[DFT-HSE06] interstitial oxygen near the interface between amorphous HfO2 and the underlying amorphous In2O3, a-HfO2 side, 3.4 Å from interface 2, nearest neighbors 3 Hf and 1 O (q = 0), 3 Hf (q = -2) (remark: one site in one model; one charge is only metastable; its depth differs with its charge; this method missed its lab check): (0/-2) charge transition level above the VBM of amorphous In2O3 = 2.30 eV, separation between the amorphous In2O3 conduction-band edge and the 0/-2 trap level, E_C − E_t = -0.26 eV, (0/-2) charge transition level above the VBM of amorphous HfO2 = 2.32 eV, separation between the amorphous HfO2 conduction-band edge and the 0/-2 trap level, E_C − E_t = 3.23 eV